Simulation summary

Crystal, Symmetry, Theory, Remark, ω_max(Γ) [cm^-1]
InSbSe3, Pnma, r2SCAN+rVV10, without LO-TO splitting, 223